Computed values

crystal  symmetry  method  result
Cs3AcU2S9  P-3m1, No. 164  r2SCAN+SOC  hole-band spin splitting 0.00 meV; valence-band spin-splitting coefficient α 0.00 eV Å; magnitude of the conduction-band spin splitting 0.00 meV; SOC-induced spin-splitting parameter α (conduction band) 0.00 eV Å
potassium germyl (KGeH3)  P21/m, No. 11  r2SCAN+SOC  hole-band spin splitting 0.00 meV; valence-band spin-splitting coefficient α 0.00 eV Å; magnitude of the conduction-band spin splitting 0.00 meV; SOC-induced spin-splitting parameter α (conduction band) 0.00 eV Å
K2PdICl3  Amm2, No. 38  r2SCAN+SOC  hole-band spin splitting 5 meV; valence-band spin-splitting coefficient α 0.09 eV Å; magnitude of the conduction-band spin splitting 0.00 meV; SOC-induced spin-splitting parameter α (conduction band) 0.05 eV Å
Ca2Sn2Se5  Cmc21, No. 36  r2SCAN+SOC  hole-band spin splitting 8 meV; magnitude of the conduction-band spin splitting 8 meV; SOC-induced spin-splitting parameter α (conduction band) 0.37 eV Å
Sr3GeO5  I4cm, No. 108  r2SCAN+SOC  hole-band spin splitting 0.00 meV; magnitude of the conduction-band spin splitting 0.00 meV
C4H3BrO4  P-1  r2SCAN+SOC  hole-band spin splitting 0.00 meV; valence-band spin-splitting coefficient α 0.00 eV Å; magnitude of the conduction-band spin splitting 0.00 meV; SOC-induced spin-splitting parameter α (conduction band) 0.00 eV Å
scandium thiophosphate (ScPS4)  P21/c, No. 14  r2SCAN+SOC  hole-band spin splitting 0.00 meV; valence-band spin-splitting coefficient α 0.00 eV Å; magnitude of the conduction-band spin splitting 0.00 meV; SOC-induced spin-splitting parameter α (conduction band) 0.00 eV Å
hafnium molybdate (HfMo2O8)  P-3m1, No. 164  r2SCAN+SOC  hole-band spin splitting 0.00 meV; valence-band spin-splitting coefficient α 0.00 eV Å; magnitude of the conduction-band spin splitting 0.00 meV; SOC-induced spin-splitting parameter α (conduction band) 0.00 eV Å
Cs2PtBr2Cl4  I4/mmm, No. 139  r2SCAN+SOC  hole-band spin splitting 0.00 meV; valence-band spin-splitting coefficient α 0.00 eV Å; magnitude of the conduction-band spin splitting 0.00 meV; SOC-induced spin-splitting parameter α (conduction band) 0.00 eV Å
Sc2GeSe4  Fd-3m  r2SCAN+SOC  hole-band spin splitting 0.00 meV; valence-band spin-splitting coefficient α 0.00 eV Å; magnitude of the conduction-band spin splitting 0.00 meV; SOC-induced spin-splitting parameter α (conduction band) 0.00 eV Å
BaCuInP2  C2/m, No. 12  r2SCAN+SOC  hole-band spin splitting 0.00 meV; valence-band spin-splitting coefficient α 0.00 eV Å; magnitude of the conduction-band spin splitting 0.00 meV; SOC-induced spin-splitting parameter α (conduction band) 0.00 eV Å
C6H13CdNO9  P21, No. 4  r2SCAN+SOC  hole-band spin splitting 5 meV; magnitude of the conduction-band spin splitting 0.00 meV